Simulation summary

compound & symmetry & case & method & remark & result \\
\hline
Q³ α-cristobalite SiO$_{2}$(101) surface (4.9 SiOH nm⁻²) & - & band of the Si-O stretch of OH bonded to Si (mixed with the bend of OH bonded to Si; motion of the slab's own bonds; the lower in wavenumber of 2 such; one mode per cell) at the reacting site after the step Hf-O-H* + ZrCl4 → Hf-O-ZrCl3* + HCl (earlier: HfCl4 binds at O-H and loses Cl as HCl, then H2O replaces the grafted group's Cl with OH, releasing HCl (three times)), simulation cell of 1.6 nm² & r²SCAN+rVV10 & such values missed their lab check in r2SCAN+rVV10; the product may have lower forms & harmonic wavenumber 913 1/cm \\
H-terminated Si(110) (apart from the reaction site) & - & band of the rock of SiH2 bonded to Ge and Si (mixed with the rock of SiH3 bonded to Si; one mode per cell) at the reacting site after the step Si2H6(g) → Si2H5* + H* (at two bonded surface atoms (bare Ge and bare Ge)), simulation cell of 1.3 nm² & DFT-PBEsol & the product may have lower forms; less sure, as it couples to atoms that were held & harmonic wavenumber 305 1/cm \\
4H-SiC & P63mc & Mg on Si's site next to N on C's site, 4H polytype, charge -1, Cs symmetry, local vibrational mode: the highest of 2, in a phonon gap & PBEsol at r²SCAN's lattice & its lab check passed, but had no case like this & harmonic wavenumber 713 1/cm \\
hydroxylated m-HfO$_{2}$(001) with 7.6 bridging OH/nm² & - & band of the bend of OH bonded to two Hf (the 3rd highest in wavenumber of 3 such; 2 modes per cell) at the reacting site before the step O-H* + SiMe3(NMe2) → O-SiMe3* + HNMe2, simulation cell of 1.1 nm² & rev-vdW-DF2 & such values missed their lab check in r2SCAN+rVV10; less sure, as it couples to atoms that were held & intensity-weighted band center in the harmonic approximation 638 1/cm \\